Crystal, Symmetry, System, Functional, Result, measured
hexagonal WReS₄, P6̄m2, -, PBE, "near-Fermi-level density of states (DOS, window half-width ≈ 0.2 eV) 0.586 states/eV per atom", -
trigonal GaAlCO, P3m1, [0001] axis strained uniaxially by +1.2%, LDA, "near-Fermi-level density of states (DOS, window half-width ≈ 0.2 eV) 0.086 states/eV per atom", -
hexagonal Ti₃Pd₃GeSi₂, P6̄2m, biaxially strained by -1.2% in the (0001) plane, PBE, "near-Fermi-level density of states (DOS, window half-width ≈ 0.2 eV) 0.556 states/eV per atom; energy relative to the unstrained structure 3.118 meV/atom; mean in-plane stress σ∥ (positive = tensile) -2.716 GPa", -
AgCu2Ge, Pm, -, LDA, "near-Fermi-level density of states (DOS, window half-width ≈ 0.2 eV) 0.276 states/eV per atom", -
trigonal Cu₃Mn₃AsSb₂, P3m1, -, PBEsol, "near-Fermi-level density of states (DOS, window half-width ≈ 0.2 eV) 0.510 states/eV per atom; spin polarization near EF -26.35 %; maximum atom-resolved spin moment 3.926 μB", -
trigonal HfZrCN, P3m1, -, optB88-vdW, "near-Fermi-level density of states (DOS, window half-width ≈ 0.2 eV) 0.310 states/eV per atom; average electron speed at the Fermi level 5.171 10⁵ m/s; shear modulus (VRH average) 148.8 GPa; polycrystalline Young's modulus (Hill) 370.6 GPa; C11 471.1 GPa; C12 152.0 GPa", -
PdCu2AuSn2, I4mm, -, PBEsol, "near-Fermi-level density of states (DOS, window half-width ≈ 0.2 eV) 0.293 states/eV per atom; directionally averaged bare plasma frequency 6.808 eV; intraband plasma energy for polarisation parallel to the basal plane 7.575 eV; free-carrier plasma energy in the c direction 4.926 eV; ρ × λ (directional average) 10.89 10⁻¹⁶ Ω m²; ρλ perpendicular to the c-axis 9.000 10⁻¹⁶ Ω m²", -
orthorhombic Cu₂MnSn, Cmcm, biaxially strained by -2.25% in the (100) plane, optB88-vdW, "near-Fermi-level density of states (DOS, window half-width ≈ 0.2 eV) 0.509 states/eV per atom; spin polarization near EF -28.66 %; maximum atom-resolved spin moment 3.349 μB", "unstrained Cu2MnSn (Heusler, Fm-3m): ordered moment = 4.1 μB (for Mn)"